DFT results

According to LDA, W2IrRh5 [No. 38] (remark: doubtful: it includes the strain energy of another functional's geometry) has an energy relative to the composition-weighted average of WIr3 and WRh3 in their P63/mmc forms of -5.896 meV/atom.